First-principles data

Q: What does PBEsol give for triclinic Pb2Al3GaO8 (P1)?
A: The energy relative to the composition-weighted average of PbGa2O4 and PbAl2O4 in their Ama2 forms is 2.683 meV atom⁻¹.

Q: What does PBEsol give for a monoclinic ZnWO4(001) slab (10.0 Å thick)?
A: The ionization potential is 7.79 eV.

Q: What does PBE give for trigonal Cd3SSeTe (P3m1)?
A: The cell length a is 4.421 Å and the lattice parameter c is 21.68 Å.

Q: What does r²SCAN+D3(BJ) give for a sheet of CdSnS2 (R3m) (1 layer) (remark: doubtful)?
A: The conduction band minimum below the vacuum level is 5.39 eV.

Q: What does Stillinger-Weber (force field) give for monoclinic CdZn5S4Te2 (Cm)?
A: The Voigt–Reuss–Hill shear modulus is 33.43 GPa and the polycrystalline Young's modulus (Hill) is 88.20 GPa.

Q: What does HSE03 give for a neutral Si_i center in Si (simulation box of 54 atoms) (remark: doubtful)?
A: The total spin magnetic moment of the cell is 2 μB.

Q: What does PBE+D3(BJ) give for a tetragonal ZnSb2O6(001) slab (P42/mnm) (4.7 Å thick)?
A: The conduction band minimum below the vacuum level is 5.86 eV.

Q: What does PBE give for orthorhombic Hf2SnSiO8 (Pmm2)?
A: The V/N is 26.4 A^3/atom.

Task: estimate the PBE+D3(BJ) result for an In_Pb center in rhombohedral PbCdI4 (R-3m) (on 1 of 4 sublattice sites).
Answer: substitution energy E_sub 0.78 eV

Q: What does optB88-vdW give for a nanosheet of NbS2?
A: The average in-plane Young's modulus of the sheet is 88.00 N/m.

Task: estimate the PBE0@PBE result for an orthorhombic CdHgZnS3(010) slab (Imm2) (7.9 Å thick).
Answer: calculated bandgap energy 3.01 eV

Task: estimate the LDA result for a tetragonal LiMnAs(100) slab (P4/nmm) (3.8 Å thick) (remark: not the ground state).
Answer: net spin moment 1.03 μB per atom

Measurements on Sb (rhombohedral, R-3m) find a work function of 4.55 eV.
Task: estimate the PBE result for a rhombohedral Sb(11-20) slab (8.8 Å thick).
Answer: work function 4.32 eV

Task: estimate the PBE+D3(BJ) result for a neutral V_As center in tetragonal MoAs2 (I4/mmm) (simulation box of 27 atoms).
Answer: average displacement of first-nearest-neighbor atoms away from the defect site -0.098 Å and maximum displacement of a host atom from its unrelaxed position 1.303 Å

Q: What does optB88-vdW give for orthorhombic Hf3ZrN4 (Pmmm)?
A: The electronic density of states near the Fermi level (within about 0.4 eV) is 0.298 states/eV per atom.

Task: estimate the PBE result for orthorhombic In3Al3PAs5 (Pmm2).
Answer: cell length a 4.173 Å, b 4.183 Å and lattice parameter c 17.78 Å

Task: estimate the HSE03 result for a cubic BN(110) slab (F-43m) (7.7 Å thick).
Answer: ionization potential 7.36 eV

Q: What does r2SCAN give for an orthorhombic TiWO5(100) slab (Pmn21) (7.6 Å thick)?
A: The surface formation energy is 0.57 J m-2.

Task: estimate the PW91 result for a monoclinic Si3C2Ge(100) slab (C2) (10.2 Å thick).
Answer: conduction band minimum below the vacuum level 4.64 eV

Q: What does AM05 give for a fluorite-type CoSi2(111) slab (15.3 Å thick)?
A: The electronic density of states near the Fermi level (within about 0.2 eV) is 0.461 states/eV per atom.

Q: What does PBEsol give for a nanosheet of NbWTe2S2?
A: The average distance from each atom to its closest neighbor is 2.514 Å, the distance between the outermost atomic planes is 3.972 Å, the cell length a is 3.311 Å, the b is 5.821 Å, the mean S–neighbor distance (3 nearest neighbors) is 2.410 Å and the mean Te–neighbor distance (3 nearest neighbors) is 2.769 Å.

Q: What does LDA give for orthorhombic Hf2ZrTi2N5 (Imm2)?
A: The electronic density of states near the Fermi level (within about 0.2 eV) is 0.353 states/eV per atom.

Q: What does r2SCAN give for monoclinic SnGe2O6 (C2) (remark: doubtful)?
A: The direction-averaged hole mass mh (harmonic mean) is 4.874 m_e.

Task: estimate the LAK result for a P_O center (next to 3 Ni) in hexagonal Ni3Zn2O8 (P63mc) (on 1 of 16 sublattice sites) (remark: doubtful: the moment doesn't fit the electron count, so bands are partly filled on this k-mesh).
Answer: total spin magnetic moment of the cell 6.209 μB and largest on-site spin moment 0.890 μB